bare tungsten(110), HfCl4 adsorbed on a full inhibitor layer of (3-aminopropyl)triethoxysilane (bound by APTES → SiC7H18NO2* + C2H5O*; 1.3 per nm²), 1.48 nm² cell by r2SCAN+rVV10 (remark: the adsorbed precursor has a lower state, perhaps behind a barrier; the reference layer relaxed to a lower form) → shortest hafnium–hydrogen distance, from the molecule to an inhibitor 3.09 angstrom, z-position of the precursor Hf relative to the top heavy atom of the undisturbed layer 1.4 angstrom, net Bader charge of the adsorbed molecule -0.15 e
bare Cu(111), dimethylbis(methylcyclopentadienyl)hafnium adsorbed on a full inhibitor layer of butanethiol (bound by BuSH → C4H9S* + ½ H2; 6.1 per nm²), 1.48 nm² cell by r2SCAN+rVV10 → shortest hafnium–hydrogen distance, from the molecule to an inhibitor 3.46 angstrom, z-position of the precursor Hf relative to the top heavy atom of the undisturbed layer 4.3 angstrom, net Bader charge of the adsorbed molecule 0.00 e
amorphous HfO2 with 6.7 OH per nm², HfCl4 adsorbed on a full inhibitor layer of benzoic acid (bound by PhCOOH + OH* → C7H5O2* + H2O; 5.0 per nm²), 1.19 nm² cell by r2SCAN+rVV10 (remark: one patch of a glass that a learned potential made) → shortest hafnium–hydrogen distance, from the molecule to an inhibitor 3.17 angstrom, z-position of the precursor Hf relative to the top heavy atom of the undisturbed layer 0.8 angstrom, net Bader charge of the adsorbed molecule 0.00 e
bare ruthenium(0001), tetrakis(dimethylamido)hafnium adsorbed on a full inhibitor layer of butylsilane (bound by SiH3(nBu) → SiC4H10* + H2; 6.3 per nm²), 1.57 nm² cell by r2SCAN+rVV10 (remark: the reference layer relaxed to a lower form) → shortest hafnium–hydrogen distance, from the molecule to an inhibitor 3.46 angstrom, z-position of the precursor Hf relative to the top heavy atom of the undisturbed layer 4.1 angstrom, net Bader charge of the adsorbed molecule 0.02 e